[r2SCAN+rVV10] ruthenium (0001) bearing a complete H adlayer in the fcc positions, surface Ru atom (bonded to 3 H and 9 Ru, and to C of the adsorbate; 0.3 Å above the adsorbate-free surface's top heavy atom) beside intact adsorbed CF3, coverage 0.99 per nm² (remark: at best metastable, as a reacted form is lower): length of the Ru–H bond = 1.79 Å, shortest Ru–Ru bond length = 2.74 Å, upper end of the Ru–Ru bond-length range = 2.86 Å, distance from surface Ru to the bonded C atom of the adsorbate = 2.14 Å